DFT results

compound & case & functional & remark & potential energy V (zero for the slab at rest with the projectile far away) [eV] \\
\hline
Si(100)-(2×1):Cl with one Cl per dimer Si atom & one impact of a neutral 25 eV Ar atom, incident along the normal, on a line that passes 1.91 Å from Si 1.2 Å below the top and 0.14 Å from Si 2.5 Å below the top, slab at 0 K, at the moment of the greatest force on the projectile & r2SCAN+rVV10 on r2SCAN geometries & not checked against measurements; one trajectory, not a mean & 13.75 \\